DFT results

With PBEsol ΔSCF on r2SCAN+rVV10 geometries, we obtain for an N atom (bonded to 2 C and Hf, and to Hf of the surface; N-C 1.47 Å, N-Hf 2.29 Å, N-surface Hf 2.22 Å) of intact adsorbed HfCp(NMe2)3 on bare monoclinic-phase HfO₂ (001) substrate (at a coverage of 0.95/nm²) (remark: not checked against measurements; the surface is metastable, as it has a lower form; partly dissociated, with a bond stretched by over 18%; a bond of the surface opens) a core-level N 1s binding-energy shift relative to N bonded to 2 C and Hf in gaseous HfCp(NMe2)3, a mean over 3 such atoms of 0.32 eV. With r2SCAN with half a core hole, we obtain for an O atom (neighbours Ga at 1.90 Å (which has 4 O), Ga at 1.94 Å (4 O), Ga at 2.03 Å (6 O), In at 2.38 Å (6 O); 3.9 Å from the defect) at an O vacancy (charge +2; the missing O was bonded to 3 Ga; nearest metals Ga at 2.2 Å, Ga at 2.2 Å, Ga at 2.8 Å, Ga at 2.9 Å and Ga at 3.5 Å) in a-In-Ga-O (cation ratio In:Ga = 1:1) (convolved with a 1 eV broadening function, energies calibrated on the observed peak of ZnO) (remark: not checked against measurements; a learned potential made the glass) a σ_peak (O K-edge absorption, 1st of 2 peaks) of 1.34 Mb and a X-ray absorption cross-section σ at the 2nd of 2 O K-edge peaks of 1.19 Mb. Calculations on an unsupported 6-cation-layer ZrO₂ (101) slab cleaved from the tetragonal P42/nmc phase (hkl for a 3.6 × 3.6 × 5.2 Å cell, adsorbate-free, 2 Zr → Sc substitution + 1 O vacancy per 45 Å² cell, Sc in cation layer 1 from the surface) with r2SCAN+rVV10 (remark: this method missed its lab check; the doped film is only metastable with the dopants in the middle; includes a rearrangement of a face with the dopants in the middle) yield a Sc dopant segregation energy from the center of the film (negative favors segregation) of -0.513 eV per Sc. Calculations on the recoil ejection of N from the surface of free h-BN monolayer in vacuum (PKA: outermost N, 3 N-B bonds to the surface, recoil energy 21.58 eV at polar angle 50° from the outward normal, random unblocked azimuth, 4.06 nm² cell, 0 K, single MD trajectory) with r2SCAN molecular dynamics yield an increase in potential energy at t = 5.01 fs of 6.15 eV, an increase in potential energy at t = 9.82 fs of 10.01 eV, an increase in potential energy at t = 14.78 fs of 11.78 eV, an increase in potential energy at t = 20.58 fs of 13.63 eV, an increase in potential energy at t = 27.78 fs of 16.22 eV and an increase in potential energy at t = 37.45 fs of 17.42 eV. With DD-PBE0, we obtain for N on O's site in amorphous InGaZnO4 (at an O site originally bonded to Ga at 1.88 Å, Ga at 1.96 Å, Zn at 2.08 Å, In at 2.28 Å, Fermi level at the conduction band minimum, against ½N2 and ½O2) (remark: a learned potential made the glass; not checked against measurements, and a related check on crystals missed; one site in one model; includes a lasting rearrangement of the glass) a formation energy at charge +1 of 5.61 eV. With PBEsol on HSE06 geometries, we obtain for N on O's site next to N on O's site in bixbyite In2O3 (Ia-3) (charge +2, spin 1, about C2 symmetry, nucleus: N with 1 N at 1.29 Å and 3 In at 2.25 to 2.47 Å, part of the defect and with the most spin, mean of 2 alike) an isotropic ¹⁴N hfcc of 6.87 MHz, a ¹⁴N dipolar HFCC A_dip (A∥ = A_iso + 2A_dip) of -9.85 MHz, a C_Q(¹⁴N) of 0.70 MHz and a spin-up minus spin-down electron count in the atom's Voronoi cell of 0.771 electrons. Calculations on an O atom (neighbours Ga at 1.83 Å (which has 4 O), Zn at 1.90 Å (4 O), In at 2.18 Å (3 O); 2.27 Å from the defect) at an O vacancy holding one H (charge -1; as H on metal; the missing O was bonded to 1 In and 2 Ga; nearest metals Ga at 1.9 Å, Ga at 2.0 Å, In at 2.3 Å, In at 3.0 Å and Zn at 3.5 Å) in amorphous 2:1:1 indium-gallium-zinc oxide with r²SCAN (remark: not checked against measurements; a learned potential made the glass; it may ionize in a larger cell; metals trap two of the electrons, and in HSE06 such forms are almost never as stable as charge +1; without the cell's charged background, about 0.2 eV higher per unit of positive charge; with the core hole its sign may differ) yield an O 1s BE shift (initial state only) vs. mean O BE of the defect-free film of -0.10 eV and an O 1s binding energy shift without final-state effects, relative to the same atom in the absence of the defect of 0.35 eV. With HSE06, we obtain for the complex formed by Ta substituting for Sn and a missing Sn atom in rutile tin dioxide (charge -2, spin 1/2, about C1 symmetry, nucleus: Ta with 6 O at 1.82 to 2.15 Å, part of the defect, 5.03 Å from the atom with the most spin) (remark: transition-metal guests' couplings missed their lab check; the PAW potential made test molecules' isotropic parts too large; the isotropic part lacks core polarization; in a test radical the isotropic part was over 25% off the all-electron value) an A_iso(¹⁸¹Ta) of -0.04 MHz. Calculations on a single Sn adatom on Ru(10-10) with PBEsol (remark: the same calculation in r2SCAN+rVV10 missed its lab check on metal adatoms) yield a ΔE_ads from the free atom (negative = exothermic) of -5.475 eV. Calculations on BP (F-43m) (in shear on (111) along [-1-12], other stresses relaxed) with r²SCAN yield a minimum eigenvalue of the acoustic tensor at 24.5% shear strain of 30.5 GPa. With r2SCAN with semicore states, we obtain for an O atom (bonded to 3 In and 1 Zn at 2.06 to 2.16 Å) in amorphous In-Zn oxide (In:Zn = 1:1) (defect-free, quenched sample 5) (remark: such values missed their lab check; a learned potential made the glass) an electric quadrupole coupling constant C_Q of the O-17 nucleus of -3.41 MHz. With r2SCAN + harmonic transition-state theory, we obtain for migration of the Br interstitial in dititanium nitride (P4₂/mnm, no. 136) (along the [001] axis of maximum diffusivity) (remark: not checked against measurements; the small cell strains the saddle, raising its energy; one saddle of the network is mostly a move of host atoms, with an assumed prefactor; rough, as the barrier is comparable to kT) a log10 of the diffusion coefficient in m²/s at 100 °C of -8.6, a log10 of the diffusion coefficient in m²/s at 400 °C of -8.1, a log10 of the diffusion coefficient in m²/s at 800 °C of -7.9, an activation energy for diffusion from the Arrhenius slope at 400 °C of 0.08 eV and a log10 of the diffusion pre-exponential factor D_0 (m²/s) at 400 °C of -7.5.